Task: estimate the r2SCAN + spin-orbit coupling result for WFeNi14 (space group P4/mmm).
Answer: orbital magnetic moment of tungsten with spins along c 0.033 μB, orbital magnetic moment of iron with spins along c 0.054 μB, orbital moment of W for a-axis magnetisation 0.019 μB and orbital moment of Fe for a-axis magnetisation 0.054 μB

Q: What does r2SCAN + spin-orbit coupling give for tetragonal MnPd₂Pt₉ (space group P4/mmm)?
A: The orbital magnetic moment of manganese with spins along c is 0.029 μB, the orbital moment μ_L of Mn with magnetisation parallel to [110] is 0.035 μB and the orbital moment μ_L of Pd with magnetisation parallel to [110] is -0.001 μB.

Task: estimate the r2SCAN + spin-orbit coupling result for tetragonal Ag₂MnSiSe₄ (space group I4̄2m).
Answer: orbital moment of Mn with magnetisation in the [0 0.08 1] direction 0.016 μB and orbital moment of Mn for a-axis magnetisation 0.009 μB

Task: estimate the r2SCAN + spin-orbit coupling result for ScMnFe (space group Imma).
Answer: orbital magnetic moment of manganese with spins along c 0.010 μB, orbital magnetic moment of iron with spins along c 0.050 μB, μ_orb of Mn (spins ∥ b) 0.008 μB and μ_orb of Fe (spins ∥ b) 0.046 μB